Compound	Method	Valence offset (film less substrate) [eV]	Conduction offset (film less substrate) [eV]
InGaN2(010) (Pmc21) [wurtzite (10-10)]/BaCu2O2(100) (I41/amd)	r2SCAN+rVV10 with HSE06 band edges	-0.458	-1.45